Computed values

Within r²SCAN, CoFeSi₄ (P4/mmm, no. 123) is found to have a magnetization M of 0.00 Bohr magnetons per atom.
Os2Ga5Si (Cmm2) was studied in r²SCAN, where its bulk elastic modulus equals 137 GPa.
Within r2SCAN+rVV10, the (02-21) surface of In9Sn7OTe15 (R3m) is found to have a specific surface energy of 0.34 J m⁻².
Al₂GeMgTe₃Zn (Pc, no. 7) was studied in r2SCAN, without spin-orbit coupling, over all directions, where its me* equals 0.37 m_e.
Within r2SCAN+U, Ca3FeScSi3O12 (Ia-3) is found to have a mean atomic volume of 11.2 A^3/atom.
Within r²SCAN, Pb₃Pd₅(031) (Pmmn, no. 59) (remark: perhaps lowered by a distortion) is found to have a specific surface energy of 0.89 J m⁻².
Ag2Hg2SiSe3S2 (P1) was studied in DFT-LDA, where its bulk elastic modulus equals 57 GPa.
ZrRu6AlC2 (Fm-3m) was studied in HSE, where its magnetization M equals 0.00 Bohr magnetons per atom.
A neutral S vacancy defect (VS) in As₂GaLiS₂Sr₃ (P2/m, no. 10) (under sulfur-rich conditions) was studied in r²SCAN, where its formation energy E_f equals 5.27 eV.
Within r²SCAN, CTiVZn (P6₃mc, no. 186) is found to have a density of 5.76 g/cm³, a formation energy ΔEcp relative to the most competing phases of 66 meV atom⁻¹, an E_coh of 5.12 eV per atom and a D(EF) of 0.71 per eV per atom.
Within r²SCAN, Pt5CuGe3 (I-4m2) is found to have a mean atomic volume of 16.4 A^3/atom.
AlBaFO₄Sr₂ (I4/mcm, no. 140) was studied in r²SCAN, where its density equals 5.26 g/cm³ and its E_coh equals 5.75 eV per atom.
Within r²SCAN, Al₂PSb (I-42d, no. 122) is found to have a density of 3.50 g/cm³, a formation energy ΔEcp relative to the most competing phases of 40 meV atom⁻¹ and an E_coh of 3.75 eV per atom.
AlB₂₆C₆MgN₂₀Na(0001) (P3, no. 143) was studied in r²SCAN (remark: may be polar), where its specific surface energy equals 0.15 J m⁻².
Within r²SCAN, Hf₂HgIr (P4/nmm, no. 129) is found to have a heat of formation of -0.49 eV per atom.
ScZr2Te2 (I4/mmm) was studied in r2SCAN+rVV10, where its density equals 6.25 g/cm³, its E_coh equals 5.05 eV per atom and its D(EF) equals 0.765 per eV per atom.
Within DD-r2SCANH with spin-orbit coupling, AgBeCuSiTe₄ (I-4, no. 82) is found to have a calculated band-gap energy of 1.32 eV.
Al₂C₅Cd₂Ti₉Tl₂ (R3m, no. 160) was studied in r²SCAN, where its mean atomic volume equals 14.9 A^3/atom.
Within r²SCAN, bromellite (BeO) is found to have a bulk elastic modulus of 225 GPa. Experimentally, it has a bulk modulus of 212 GPa (bromellite, wurtzite, assuming K' = 4).
BaIn₂O₄ (Fd-3m, no. 227) was studied in r²SCAN, where its bulk elastic modulus equals 121 GPa.
Within r²SCAN, Cs₁₁La₁₃N₂S₂₀Se₃ (P1, no. 1) is found to have a mean atomic volume of 31.7 A^3/atom.
Within r2SCAN+rVV10, Cs₆O₄Ta(041) (C222₁, no. 20) (remark: perhaps lowered by a distortion) is found to have a specific surface energy of 0.14 J m⁻².
BLa₂₄O₄₈V₇ (Pm, no. 6) was studied in HSE (remark: the magnetic order is undecided), where its maximum local moment m_max equals 1.44 μB, its volume magnetization μ0M equals 0.13 T and its energy of the lowest non-ferromagnetic order relative to the ferromagnetic state equals 0.0 meV per magnetic atom.
Within r²SCAN, Ag₃K₂LiS₈Sb₂ (P-4, no. 81) is found to have a heat of formation of -0.63 eV per atom.